Q: What does GGA-PBEsol give for Hf1 Se6 Sn1 Sr2 (P4/mmm, No. 123) (at 2.5 GPa)?
A: The density of states within about 0.2 eV of the Fermi energy is 0.350 states/eV per atom.

Q: What does vdW-DF give for Pb2 S1 Se1 (P4/nmm, No. 129)?
A: The average volume per atom is 30.8 A^3/atom.

Q: What does GGA-PBEsol give for Pt2ZnSn (F-43m)?
A: The theoretical energy gap is 0.00 eV.

Task: estimate the GGA-PBE result for Cl1 Na2 P1 Rb2 (R-3m, No. 166) (remark: doubtful).
Answer: density of states within about 0.2 eV of the Fermi energy 0.255 states/eV per atom

Task: estimate the GFN1-xTB (tight binding) result for zinc-blende SiGe (F-43m, No. 216) (+1.2% biaxial strain in the (110) plane).
Answer: average volume per atom 23.5 A^3/atom

Q: What does r²SCAN give for Ga1 H4 Rb1 (I-4m2, No. 119)?
A: The theoretical energy gap is 4.35 eV.

Task: estimate the RPBE result for Cd1 Hg1 S1 Se1 (Pmm2, No. 25) (+3.6% biaxial strain in the (001) plane).
Answer: average volume per atom 30.1 A^3/atom

Task: estimate the optB88-vdW result for Se6 Sn2 Ta1 (P-3m1, No. 164) (+1% biaxial strain in the (0001) plane).
Answer: average volume per atom 26.4 A^3/atom